Relaxed structures from a DFT study of a Ga vacancy near the interface of HfO2 on GaN(0001)

They can include metastable forms and reference structures, such as a clean host or a free molecule. Learned potentials proposed many of the starting structures, and made any amorphous part.

A periodic cell (Ga74H4Hf36N75O73, net moment 1 μB), relaxed in r2SCAN:
262
Lattice="11.4785 0 0 -0.4415 11.47 0 0.3635 -0.1144 23.3649" pbc="T T T"
N 6.73 0.517 0.047
N 0.65 1.875 0.135
N 8.909 2.715 0.106
N 5.751 3.55 0.114
N 2.7 4.105 0.109
N 10.281 7.971 0.076
N 1.004 10.391 0.069
N 7.031 8.74 0.201
N 4.185 9.473 0.182
N 3.683 1.113 0.302
N 7.972 5.768 0.317
N 4.876 6.543 0.258
N 9.369 11.073 0.256
N 1.89 7.235 0.411
Ga 0.566 8.542 0.738
Ga 8.859 9.195 0.67
Ga 2.813 10.72 0.724
Ga 8.488 0.957 0.77
Ga 5.417 1.764 0.82
Ga 10.722 3.047 0.796
Ga 7.539 3.92 0.805
Ga 4.423 4.754 0.843
Ga 9.825 6.249 0.811
Ga 5.866 10.177 0.817
Ga 0.153 0.127 0.873
Ga 2.323 2.35 0.933
Ga 6.653 6.999 1
Ga 3.574 7.792 1.02
N 8.496 0.871 2.732
N 0.515 8.546 2.743
N 8.914 9.256 2.692
N 2.757 10.788 2.729
N 0.099 0.101 2.795
N 5.41 1.651 2.767
N 2.316 2.381 2.845
N 10.706 3.135 2.761
N 7.599 3.925 2.773
N 4.491 4.7 2.798
N 9.806 6.216 2.763
N 5.855 10.089 2.781
N 6.702 6.977 2.895
N 3.637 7.772 2.923
N 1.416 5.455 3.021
Ga 6.742 0.381 3.412
Ga 3.653 1.081 3.403
Ga 0.53 1.876 3.443
Ga 8.931 2.642 3.397
Ga 5.835 3.428 3.415
Ga 11.092 4.92 3.399
Ga 8.052 5.697 3.442
Ga 1.829 7.284 3.402
Ga 10.242 8.014 3.384
Ga 7.17 8.792 3.414
Ga 4.096 9.567 3.438
Ga 0.994 10.29 3.404
Ga 9.355 11.027 3.372
Ga 2.763 4.159 3.452
Ga 4.931 6.466 3.49
N 9.36 11.01 5.338
N 6.733 0.323 5.357
N 3.634 1.073 5.352
N 0.525 1.849 5.384
N 8.934 2.607 5.361
N 5.837 3.384 5.363
N 2.741 4.143 5.401
N 11.114 4.902 5.374
N 8.043 5.674 5.391
N 4.945 6.441 5.422
N 1.84 7.214 5.387
N 10.233 7.968 5.356
N 7.162 8.74 5.373
N 4.079 9.508 5.387
N 0.975 10.261 5.366
Ga 11.558 0.055 5.994
Ga 8.495 0.815 6
Ga 5.404 1.584 5.976
Ga 2.301 2.34 5.987
Ga 10.687 3.122 6.032
Ga 7.61 3.88 5.999
Ga 4.515 4.652 6.013
Ga 1.401 5.422 6.009
Ga 9.806 6.189 6.021
Ga 6.717 6.959 6.026
Ga 3.61 7.72 6.014
Ga 0.511 8.475 6.012
Ga 8.92 9.238 6.024
Ga 5.843 10.007 6.015
Ga 2.742 10.76 6.003
N 11.553 0.034 7.948
N 5.408 1.536 7.912
N 2.299 2.31 7.927
N 7.613 3.843 7.948
N 4.517 4.619 7.946
N 2.735 10.721 7.946
N 8.489 0.769 7.955
N 10.693 3.094 8.005
N 1.399 5.378 7.978
N 9.799 6.15 7.982
N 6.705 6.926 7.984
N 3.602 7.676 7.973
N 0.5 8.431 7.972
N 8.912 9.207 7.984
N 5.83 9.959 7.961
Ga 3.641 1.042 8.536
Ga 5.833 3.316 8.534
Ga 2.752 4.09 8.54
Ga 6.717 0.26 8.594
Ga 0.552 1.796 8.602
Ga 8.915 2.543 8.586
Ga 11.114 4.89 8.647
Ga 8.025 5.636 8.594
Ga 4.93 6.403 8.605
Ga 1.837 7.166 8.603
Ga 4.068 9.455 8.601
Ga 0.956 10.225 8.559
Ga 9.369 10.976 8.643
Ga 10.212 7.928 8.652
Ga 7.149 8.708 8.657
N 6.717 0.213 10.538
N 3.661 1.015 10.452
N 5.834 3.27 10.452
N 2.789 4.041 10.471
N 7.995 5.594 10.539
N 0.949 10.199 10.489
N 0.579 1.775 10.579
N 8.909 2.486 10.554
N 4.896 6.371 10.568
N 1.812 7.123 10.582
N 10.194 7.892 10.613
N 7.131 8.69 10.612
N 4.049 9.427 10.554
N 9.385 10.948 10.609
N 11.116 4.869 10.661
Ga 2.393 2.274 11.121
Ga 10.681 3.039 11.086
Ga 7.567 3.787 11.057
Ga 4.547 4.541 11.123
Ga 1.491 5.278 11.118
Ga 0.482 8.448 11.118
Ga 2.72 10.725 11.065
Ga 11.593 -0.026 11.237
Ga 8.449 0.674 11.197
Ga 5.412 1.51 11.15
Ga 6.687 6.897 11.163
Ga 3.575 7.665 11.192
Ga 9.709 6.13 11.314
Ga 5.782 9.953 11.296
Ga 8.893 9.173 11.363
O 5.376 1.257 12.941
O 10.585 2.763 12.933
O 7.518 3.603 12.911
O 4.84 4.178 12.936
O 2.104 5.206 12.916
H 8.88 9.258 12.913
O 2.516 10.96 12.854
O 2.534 2.316 13.001
O 6.422 6.818 12.999
O 0.63 8.558 12.99
O 0.348 -0.004 13.107
O 8.29 0.555 13.131
O 9.219 6.208 13.083
O 3.384 7.812 13.075
O 5.641 9.886 13.153
Hf 0.693 1.841 13.935
Hf 8.815 2.398 13.927
Hf 1.514 6.944 13.874
Hf 3.971 0.723 14.139
Hf 6.476 5.023 14.109
Hf 5.128 7.95 14.176
Hf 3.371 4.251 14.325
Hf 1.253 10.101 14.323
O 11.416 5.876 14.63
O 4.723 5.959 14.624
Hf 6.914 10.951 14.689
Hf 9.42 6.117 15.023
O 6.834 8.885 14.955
O 1.909 0.744 15.149
O 1.5 3.322 15.085
O 8.834 4.054 15.062
O 3.106 10.338 15.143
O 10.459 1.727 15.315
O 4.025 2.417 15.43
O 2.401 5.788 15.385
O 5.592 0.292 15.543
O 1.468 8.181 15.457
O 7.776 1.655 15.609
O 7.416 6.306 15.661
O 6.005 4.002 15.775
O -0.111 10.098 15.787
O 8.565 10.582 15.891
O 4.3 8.249 16.102
Hf 0.669 4.779 16.267
O 9.694 7.827 16.268
Hf 10.681 0.075 16.649
Hf 5.997 2.118 16.718
Hf 7.764 8.589 16.682
O 9.993 5.142 16.804
Hf 4.19 10.235 16.849
Hf 2.519 2.02 16.906
Hf 9.281 3.039 16.932
Hf 2.965 6.983 16.955
O 6.255 10.065 17.077
Hf 0.05 8.501 17.175
O 2.394 4.097 17.268
O 4.524 5.651 17.297
O 11.344 3.368 17.426
Hf 6.531 5.373 17.447
O 0.722 6.441 17.414
O 0.894 1.091 17.634
O 7.45 3.381 17.646
O 3.54 0.322 17.685
O 2.062 8.757 17.872
O 9.76 1.33 18.011
O 6.686 7.418 17.993
O 10.618 10.113 18.141
O 4.243 2.611 18.206
O 6.122 0.798 18.356
O 8.193 9.373 18.648
Hf 10.337 5.658 18.739
O 8.381 5.849 18.666
O 4.45 9.611 18.822
Hf 3.618 4.548 18.876
O 2.959 6.547 18.997
O 10.738 7.626 19.094
Hf 6.389 10.395 19.113
Hf 11.464 2.23 19.157
O 5.715 4.706 19.268
O 9.997 3.738 19.434
O 1.79 3.256 19.55
Hf 4.312 0.896 19.617
Hf 2.893 8.581 19.736
Hf 7.796 7.444 19.826
Hf 9.67 10.321 19.896
O 11.427 0.456 20.247
O 2.489 10.503 20.319
O 8.382 0.011 20.369
O 6.422 8.839 20.491
O 5.291 11.337 20.712
O 5.45 2.311 20.781
O 9.87 5.902 20.907
O 9.08 8.584 20.94
O 1.479 7.753 21.047
O 2.78 1.43 21.077
O 3.792 4.572 21.057
O 11.231 9.7 21.114
O 7.816 3.256 21.189
Hf 5.973 4.254 21.175
O 6.786 6.329 21.241
O 4.028 7.621 21.166
O 11.352 2.743 21.256
Hf 10.929 7.678 21.267
Hf 7.096 1.187 21.39
Hf 1.075 11.22 21.427
Hf 9.772 3.906 21.529
O 1.119 5.159 21.484
Hf 1.808 3.256 21.598
Hf 2.647 6.278 21.969
Hf 5.715 8.019 22.136
H 9.777 11.007 22.604
H 3.985 1.102 22.651
H 8.209 5.85 22.684
N 10.922 4.625 23.31

A periodic cell (Ga74H4Hf36N75O73, charge +1), relaxed in r2SCAN:
262
Lattice="11.4785 0 0 -0.4415 11.47 0 0.3635 -0.1144 23.3649" pbc="T T T"
N 6.76 0.519 0.039
N 10.307 8.005 0.048
N 1.009 10.411 0.047
N 0.701 1.867 0.128
N 8.972 2.749 0.117
N 5.792 3.536 0.123
N 2.789 3.989 0.097
N 4.913 6.514 0.238
N 7.051 8.72 0.176
N 4.23 9.474 0.172
N 9.389 11.086 0.236
N 3.71 1.088 0.301
N 8.082 5.734 0.263
N 1.963 7.387 0.383
Ga 0.575 8.598 0.749
Ga 8.866 9.212 0.666
Ga 2.842 10.705 0.713
Ga 8.514 0.976 0.761
Ga 5.436 1.754 0.834
Ga 10.782 3.044 0.78
Ga 7.559 3.914 0.823
Ga 4.415 4.718 0.838
Ga 9.896 6.292 0.809
Ga 5.899 10.171 0.812
Ga 0.172 0.139 0.881
Ga 2.365 2.35 0.983
Ga 6.704 6.964 0.971
Ga 3.659 7.806 1.038
N 8.517 0.871 2.718
N 10.726 3.136 2.737
N 9.834 6.204 2.741
N 0.533 8.537 2.734
N 8.932 9.251 2.674
N 2.776 10.771 2.717
N 0.116 0.092 2.792
N 5.428 1.637 2.771
N 7.619 3.918 2.772
N 4.511 4.684 2.794
N 5.878 10.079 2.772
N 2.337 2.357 2.879
N 1.438 5.431 2.918
N 6.733 6.958 2.865
N 3.667 7.755 2.926
Ga 6.765 0.371 3.408
Ga 3.672 1.063 3.413
Ga 0.548 1.869 3.447
Ga 8.957 2.639 3.392
Ga 5.846 3.419 3.416
Ga 2.754 4.173 3.432
Ga 11.158 4.922 3.381
Ga 8.081 5.686 3.436
Ga 1.845 7.23 3.366
Ga 10.262 8.008 3.377
Ga 7.188 8.777 3.401
Ga 4.115 9.556 3.437
Ga 1.017 10.278 3.405
Ga 9.37 11.022 3.365
Ga 4.96 6.442 3.48
N 10.248 7.96 5.342
N 9.374 11.002 5.327
N 6.75 0.314 5.351
N 3.651 1.058 5.357
N 0.535 1.842 5.383
N 8.951 2.6 5.352
N 5.854 3.373 5.361
N 2.757 4.134 5.396
N 11.127 4.893 5.364
N 8.061 5.667 5.38
N 4.965 6.43 5.411
N 1.855 7.203 5.365
N 7.177 8.729 5.357
N 4.094 9.5 5.382
N 0.991 10.253 5.36
Ga 0.093 0.047 5.988
Ga 8.511 0.808 5.992
Ga 5.42 1.575 5.973
Ga 2.317 2.334 5.978
Ga 10.702 3.118 6.027
Ga 7.625 3.872 5.99
Ga 4.528 4.641 6.004
Ga 1.418 5.413 5.991
Ga 9.824 6.179 6.01
Ga 6.732 6.949 6.016
Ga 3.624 7.708 5.996
Ga 0.53 8.463 5.996
Ga 8.933 9.229 6.011
Ga 5.859 9.997 6.005
Ga 2.757 10.75 6.004
N 11.564 0.029 7.941
N 8.5 0.765 7.948
N 5.417 1.531 7.908
N 2.308 2.304 7.923
N 7.623 3.838 7.939
N 4.526 4.613 7.94
N 2.744 10.716 7.946
N 10.704 3.089 8.001
N 1.409 5.374 7.967
N 9.808 6.146 7.971
N 6.714 6.92 7.973
N 3.611 7.669 7.959
N 0.511 8.426 7.959
N 8.922 9.202 7.97
N 5.84 9.952 7.951
Ga 3.65 1.038 8.531
Ga 5.842 3.311 8.524
Ga 2.759 4.086 8.531
Ga 6.727 0.254 8.579
Ga 0.562 1.79 8.595
Ga 8.925 2.54 8.575
Ga 11.125 4.887 8.632
Ga 8.034 5.632 8.579
Ga 4.938 6.397 8.591
Ga 1.846 7.161 8.589
Ga 10.222 7.924 8.638
Ga 7.16 8.701 8.641
Ga 4.076 9.447 8.589
Ga 0.964 10.218 8.551
Ga 9.38 10.969 8.63
N 5.838 3.267 10.446
N 6.723 0.211 10.525
N 3.665 1.015 10.454
N 8.916 2.489 10.548
N 2.789 4.041 10.468
N 7.997 5.594 10.525
N 4.051 9.424 10.546
N 0.95 10.196 10.485
N 0.585 1.772 10.579
N 11.12 4.868 10.649
N 4.898 6.369 10.559
N 1.814 7.122 10.575
N 10.198 7.892 10.601
N 7.137 8.685 10.598
N 9.392 10.944 10.596
Ga 7.571 3.791 11.039
Ga 5.42 1.506 11.14
Ga 2.396 2.274 11.117
Ga 10.69 3.04 11.071
Ga 4.549 4.539 11.107
Ga 1.489 5.28 11.106
Ga 6.689 6.895 11.146
Ga 0.484 8.445 11.111
Ga 2.721 10.721 11.055
Ga 11.595 -0.03 11.234
Ga 8.459 0.674 11.167
Ga 3.576 7.662 11.18
Ga 9.713 6.13 11.292
Ga 8.897 9.17 11.349
Ga 5.788 9.948 11.264
O 2.485 10.975 12.843
O 5.386 1.243 12.937
O 10.591 2.774 12.928
O 7.509 3.619 12.901
O 4.816 4.17 12.929
O 2.075 5.205 12.922
H 8.87 9.263 12.902
O 2.528 2.328 13.016
O 6.408 6.822 12.987
O 0.619 8.56 12.992
O 0.327 0.002 13.116
O 8.306 0.567 13.104
O 9.219 6.21 13.06
O 3.372 7.817 13.069
O 5.646 9.891 13.125
Hf 0.687 1.848 13.933
Hf 8.817 2.426 13.89
Hf 1.493 6.949 13.876
Hf 3.957 0.726 14.112
Hf 6.442 5.027 14.093
Hf 5.117 7.951 14.154
Hf 3.341 4.255 14.306
Hf 1.229 10.108 14.325
O 11.393 5.891 14.649
O 4.686 5.962 14.604
Hf 6.904 10.963 14.609
O 6.821 8.909 14.94
Hf 9.381 6.138 14.999
O 1.468 3.314 15.129
O 8.844 4.045 15.054
O 3.096 10.343 15.12
O 1.876 0.741 15.163
O 10.46 1.772 15.347
O 4.039 2.41 15.428
O 2.371 5.777 15.402
O 5.594 0.269 15.503
O 1.456 8.181 15.466
O 7.752 1.654 15.564
O 7.377 6.28 15.627
O 5.991 3.998 15.767
O -0.117 10.109 15.812
O 8.557 10.624 15.883
O 4.29 8.263 16.09
O 9.663 7.867 16.207
Hf 0.635 4.808 16.285
Hf 10.662 0.102 16.65
Hf 6.025 2.1 16.635
Hf 7.769 8.649 16.651
O 9.898 5.199 16.803
Hf 4.191 10.251 16.816
Hf 2.517 2.027 16.884
Hf 9.263 3.048 16.927
Hf 2.95 7.015 16.931
O 6.239 10.064 17.096
Hf -0.002 8.495 17.18
O 2.327 4.074 17.301
O 4.501 5.638 17.276
Hf 6.497 5.35 17.448
O 0.695 6.453 17.44
O 7.428 3.353 17.624
O 11.238 3.562 17.627
O 3.505 0.29 17.651
O 0.892 1.241 17.73
O 6.75 7.396 17.944
O 1.977 8.762 17.901
O 9.768 1.352 18.01
O 10.608 10.145 18.155
O 6.05 0.81 18.316
O 4.075 2.592 18.311
O 8.176 9.408 18.641
Hf 10.297 5.537 18.764
O 8.33 5.73 18.8
O 4.402 9.595 18.799
Hf 3.546 4.58 18.888
O 3.007 6.618 18.959
O 10.499 7.552 19.055
Hf 6.359 10.405 19.115
Hf 11.459 2.308 19.271
O 5.653 4.68 19.28
Hf 4.271 0.882 19.559
O 9.855 3.62 19.562
O 1.669 3.64 19.726
Hf 7.809 7.471 19.749
Hf 2.882 8.589 19.718
Hf 9.636 10.366 19.888
O 8.322 0.03 20.345
O 11.315 0.523 20.358
O 6.372 8.805 20.432
O 2.478 10.485 20.366
O 5.252 11.339 20.69
O 5.366 2.32 20.819
O 1.362 7.444 20.95
O 2.67 1.443 20.95
O 10.082 5.8 20.999
O 9.036 8.643 20.957
O 11.308 9.672 20.959
O 3.66 4.663 21.057
O 7.757 3.236 21.213
Hf 5.95 4.247 21.186
O 6.813 6.337 21.213
Hf 10.84 7.711 21.247
O 3.945 7.664 21.251
Hf 7.035 1.183 21.395
O 11.421 2.885 21.36
Hf 1.036 11.218 21.436
Hf 9.719 3.855 21.586
Hf 1.985 3.202 21.696
Hf 2.606 6.331 22.043
Hf 5.738 7.995 22.118
O 0.943 5.011 22.586
H 8.262 5.844 22.643
H 9.784 11.044 22.585
H 4.038 1.096 22.653
N 11.311 4.745 23.337

A periodic cell (Ga74H4Hf36N75O73, charge -1, net moment 2 μB), relaxed in r2SCAN:
262
Lattice="11.4785 0 0 -0.4415 11.47 0 0.3635 -0.1144 23.3649" pbc="T T T"
N 6.727 0.516 0.052
N 0.638 1.859 0.137
N 8.905 2.708 0.098
N 5.748 3.544 0.109
N 2.645 4.097 0.123
N 10.275 7.971 0.076
N 0.996 10.405 0.071
N 4.86 6.529 0.235
N 7.025 8.73 0.206
N 4.192 9.48 0.18
N 3.668 1.111 0.318
N 7.972 5.761 0.317
N 9.36 11.062 0.268
N 1.897 7.317 0.354
Ga 0.562 8.56 0.735
Ga 8.851 9.185 0.678
Ga 2.809 10.72 0.725
Ga 8.485 0.953 0.773
Ga 5.402 1.762 0.821
Ga 10.724 3.043 0.795
Ga 7.53 3.912 0.8
Ga 4.354 4.725 0.814
Ga 9.829 6.245 0.819
Ga 5.867 10.177 0.82
Ga 0.147 0.127 0.885
Ga 2.305 2.382 0.943
Ga 6.635 6.979 0.992
Ga 3.567 7.792 1.01
N 8.49 0.858 2.736
N 0.51 8.526 2.742
N 8.908 9.24 2.698
N 2.753 10.768 2.733
N 0.093 0.081 2.806
N 5.404 1.636 2.771
N 10.698 3.116 2.762
N 7.594 3.911 2.771
N 4.481 4.679 2.786
N 9.805 6.199 2.768
N 5.849 10.075 2.785
N 2.31 2.355 2.861
N 6.694 6.959 2.89
N 3.63 7.75 2.914
N 1.413 5.409 2.96
Ga 6.735 0.368 3.411
Ga 3.643 1.067 3.401
Ga 0.527 1.862 3.445
Ga 8.929 2.632 3.395
Ga 5.822 3.42 3.407
Ga 2.732 4.159 3.438
Ga 11.126 4.907 3.383
Ga 8.051 5.681 3.435
Ga 1.814 7.214 3.361
Ga 10.241 7.995 3.382
Ga 7.162 8.773 3.41
Ga 4.086 9.543 3.433
Ga 0.992 10.266 3.404
Ga 9.349 11.012 3.373
Ga 4.92 6.438 3.476
N 9.354 10.996 5.342
N 6.729 0.308 5.36
N 3.632 1.054 5.356
N 0.518 1.834 5.391
N 8.928 2.592 5.364
N 5.835 3.369 5.362
N 2.743 4.121 5.408
N 11.102 4.884 5.378
N 8.037 5.661 5.39
N 4.94 6.423 5.415
N 1.835 7.197 5.374
N 10.229 7.954 5.358
N 7.157 8.724 5.373
N 4.075 9.49 5.386
N 0.971 10.245 5.369
Ga 11.554 0.04 5.992
Ga 8.49 0.802 5.999
Ga 5.399 1.571 5.973
Ga 2.3 2.327 5.982
Ga 10.682 3.112 6.03
Ga 7.605 3.866 5.995
Ga 4.508 4.634 6.007
Ga 1.398 5.403 5.984
Ga 9.804 6.17 6.015
Ga 6.71 6.942 6.02
Ga 3.599 7.7 6
Ga 0.513 8.454 6.002
Ga 8.916 9.222 6.021
Ga 5.838 9.992 6.01
Ga 2.739 10.744 5.999
N 5.406 1.526 7.913
N 2.295 2.296 7.929
N 7.61 3.832 7.949
N 4.516 4.607 7.947
N 2.732 10.709 7.946
N 11.549 0.022 7.95
N 8.485 0.758 7.958
N 10.688 3.082 8.009
N 1.396 5.366 7.972
N 9.794 6.139 7.983
N 6.702 6.914 7.984
N 3.599 7.664 7.968
N 0.497 8.419 7.97
N 8.909 9.197 7.986
N 5.827 9.948 7.961
Ga 3.638 1.03 8.532
Ga 5.831 3.307 8.534
Ga 2.748 4.08 8.532
Ga 6.715 0.248 8.594
Ga 0.548 1.784 8.599
Ga 8.911 2.533 8.587
Ga 11.113 4.88 8.64
Ga 8.022 5.625 8.593
Ga 4.926 6.391 8.6
Ga 1.834 7.152 8.594
Ga 10.21 7.916 8.648
Ga 4.065 9.441 8.597
Ga 0.954 10.212 8.555
Ga 9.366 10.965 8.644
Ga 7.146 8.697 8.653
N 6.716 0.204 10.541
N 3.659 1.006 10.45
N 5.833 3.263 10.454
N 2.787 4.034 10.468
N 7.993 5.586 10.541
N 0.946 10.192 10.488
N 0.576 1.768 10.579
N 8.906 2.478 10.558
N 4.895 6.364 10.567
N 1.811 7.116 10.58
N 10.192 7.883 10.612
N 7.129 8.683 10.611
N 4.048 9.42 10.553
N 9.383 10.941 10.612
N 11.115 4.861 10.661
Ga 5.409 1.502 11.147
Ga 2.391 2.266 11.117
Ga 10.679 3.032 11.085
Ga 7.565 3.779 11.064
Ga 4.544 4.534 11.123
Ga 1.489 5.272 11.116
Ga 0.481 8.441 11.114
Ga 2.719 10.717 11.065
Ga 11.592 -0.032 11.239
Ga 8.447 0.668 11.205
Ga 6.684 6.89 11.161
Ga 3.574 7.658 11.191
Ga 9.708 6.122 11.317
Ga 5.78 9.945 11.298
Ga 8.892 9.164 11.362
O 5.374 1.257 12.939
O 10.583 2.761 12.933
O 7.522 3.605 12.921
O 4.841 4.182 12.937
O 2.108 5.211 12.913
H 8.881 9.246 12.912
O 2.517 10.96 12.854
O 2.534 2.311 12.996
O 6.428 6.825 12.998
O 0.631 8.563 12.986
O 0.348 -0.001 13.108
O 8.292 0.556 13.141
O 9.222 6.202 13.088
O 3.391 7.815 13.074
O 5.639 9.882 13.155
Hf 0.695 1.848 13.937
Hf 8.819 2.4 13.942
Hf 1.519 6.951 13.869
Hf 3.968 0.732 14.138
Hf 6.479 5.03 14.114
Hf 5.14 7.965 14.174
Hf 3.375 4.263 14.329
Hf 1.253 10.106 14.325
O 11.421 5.887 14.63
O 4.728 5.967 14.621
Hf 6.923 10.965 14.715
Hf 9.425 6.119 15.03
O 6.848 8.896 14.961
O 1.497 3.34 15.072
O 8.852 4.054 15.075
O 3.103 10.353 15.148
O 1.904 0.755 15.154
O 10.468 1.734 15.321
O 4.02 2.429 15.422
O 2.407 5.805 15.38
O 1.472 8.193 15.448
O 5.589 0.307 15.545
O 7.779 1.651 15.615
O 7.422 6.305 15.657
O 6.01 4.008 15.777
O -0.106 10.106 15.792
O 8.579 10.597 15.902
O 4.312 8.268 16.095
Hf 0.679 4.793 16.271
O 9.7 7.835 16.268
Hf 10.705 0.094 16.667
Hf 5.997 2.13 16.732
Hf 7.779 8.611 16.691
O 10.009 5.152 16.813
Hf 2.528 2.038 16.911
Hf 4.193 10.252 16.853
Hf 9.298 3.048 16.956
Hf 2.978 6.999 16.951
O 6.262 10.088 17.073
Hf 0.059 8.513 17.182
O 2.411 4.114 17.253
O 4.538 5.67 17.29
O 11.368 3.371 17.425
O 0.734 6.46 17.412
Hf 6.537 5.384 17.456
O 0.912 1.1 17.649
O 7.459 3.392 17.648
O 3.55 0.343 17.686
O 2.076 8.782 17.858
O 9.774 1.341 18.019
O 6.699 7.435 17.991
O 4.258 2.631 18.194
O 10.631 10.127 18.151
O 6.132 0.816 18.36
O 8.388 5.864 18.666
O 8.198 9.401 18.65
Hf 10.343 5.678 18.752
O 4.457 9.64 18.821
Hf 3.623 4.567 18.883
O 2.971 6.571 18.981
O 10.739 7.645 19.089
Hf 6.394 10.418 19.122
Hf 11.508 2.266 19.181
O 5.723 4.72 19.27
O 10.009 3.747 19.426
Hf 4.312 0.915 19.632
O 1.822 3.296 19.551
Hf 2.892 8.608 19.734
Hf 7.8 7.461 19.834
Hf 9.675 10.35 19.904
O 11.428 0.484 20.255
O 2.49 10.528 20.33
O 8.381 0.033 20.379
O 6.429 8.856 20.495
O 5.295 11.359 20.717
O 5.451 2.33 20.777
O 9.872 5.918 20.905
O 9.087 8.603 20.938
O 3.799 4.601 21.041
O 1.471 7.779 21.008
O 2.779 1.456 21.068
O 4.032 7.651 21.145
O 11.228 9.727 21.127
O 7.82 3.277 21.186
Hf 5.968 4.275 21.191
O 6.792 6.343 21.235
O 11.384 2.781 21.261
Hf 10.934 7.699 21.275
Hf 7.099 1.214 21.406
Hf 1.075 11.256 21.448
Hf 9.786 3.913 21.534
O 1.12 5.194 21.466
Hf 1.859 3.31 21.647
Hf 2.644 6.317 21.973
Hf 5.708 8.031 22.142
H 9.777 10.99 22.616
H 3.969 1.111 22.669
H 8.217 5.845 22.684
N 10.916 4.622 23.313
